Computed values

K2MnV2O7 (P-421m, tetragonal) | r2SCAN+U | modulus of rigidity (G): 17 GPa | Young's modulus: 44 GPa
scheelite-type HfGeO4 | r2SCAN+rVV10 | modulus of rigidity (G): 107 GPa | Young's modulus: 279 GPa
MnCuSn4 (P4/mcc, tetragonal) | r2SCAN meta-GGA | modulus of rigidity (G): 24 GPa | Young's modulus: 62 GPa
VMnFe5Co (C2/m, monoclinic) | r2SCAN meta-GGA | modulus of rigidity (G): 87 GPa | Young's modulus: 220 GPa
Ti3V2O11 (C2/c) | r2SCAN+U | modulus of rigidity (G): 85 GPa | Young's modulus: 219 GPa
ScTiN2 (Fd-3m, cubic) | r2SCAN meta-GGA | modulus of rigidity (G): 194 GPa | Young's modulus: 463 GPa
Ta2IrAl3 (P63/mmc) | DFT (PBEsol) | modulus of rigidity (G): 114 GPa | Young's modulus: 287 GPa
HgZnTe2 (Ibam, orthorhombic) | r2SCAN+rVV10 | modulus of rigidity (G): 15 GPa | Young's modulus: 37 GPa
KOH (Cmc21, orthorhombic) | r2SCAN+rVV10 | modulus of rigidity (G): 14 GPa | Young's modulus: 38 GPa
(NO)(BF3)(B2F7) (P1, triclinic) | r2SCAN+rVV10 | modulus of rigidity (G): 8 GPa | Young's modulus: 20 GPa
Li6Mg3CrGe2O12 (P1, triclinic) | r2SCAN+U | modulus of rigidity (G): 43 GPa | Young's modulus: 111 GPa
CaPrMgFeO6 (P21) | r2SCAN meta-GGA | modulus of rigidity (G): 84 GPa | Young's modulus: 215 GPa